Computed values

Task: estimate the PBEsol result for a homoepitaxial Cu adatom on Cu(110) (remark: the same calculation in r2SCAN+rVV10 missed its lab check on metal adatoms).
Answer: adsorption energy referenced to the isolated gas-phase atom (negative if bound) -3.695 eV

Q: What does RPBE give for Ti/Ta(110) (single adatom) (remark: the same calculation in r2SCAN+rVV10 missed its lab check on metal adatoms; functionals disagree on its spin)?
A: The adsorption energy referenced to the isolated gas-phase atom (negative if bound) is -4.456 eV.

Q: What does PBEsol give for a single Cu atom adsorbed on a two-monolayer pseudomorphic Cu film on Rh(111) (remark: the same calculation in r2SCAN+rVV10 missed its lab check on metal adatoms; the added element's arrangement is assumed)?
A: The adsorption energy referenced to the isolated gas-phase atom (negative if bound) is -3.111 eV.

Task: estimate the RPBE result for a single W adatom on Mo(110) (remark: the same calculation in r2SCAN+rVV10 missed its lab check on metal adatoms).
Answer: adsorption energy referenced to the isolated gas-phase atom (negative if bound) -6.059 eV

Q: What does RPBE give for a single Ru adatom on the W(110) surface whose outermost layer is one-quarter Bi (remark: the same calculation in r2SCAN+rVV10 missed its lab check on metal adatoms; the adatom is metastable, as it's lower once it enters or rearranges the surface; probably depends on the cell's size; the added element's arrangement is assumed)?
A: The adsorption energy referenced to the isolated gas-phase atom (negative if bound) is -5.159 eV.

Task: estimate the r2SCAN+rVV10 result for a single Cu adatom on a single pseudomorphic layer of Co on Ru(0001) (remark: this method missed its lab check on metal adatoms; a lower site may have been missed; the added element's arrangement is assumed).
Answer: adsorption energy referenced to the isolated gas-phase atom (negative if bound) -3.479 eV

Task: estimate the r2SCAN+rVV10 result for a lone Ir adatom on Ti-terminated TiN(111) with nothing else adsorbed (remark: this method missed its lab check on metal adatoms; the program warned about an electronic state; the slab's magnetism may be an artefact).
Answer: adsorption energy referenced to the isolated gas-phase atom (negative if bound) -7.864 eV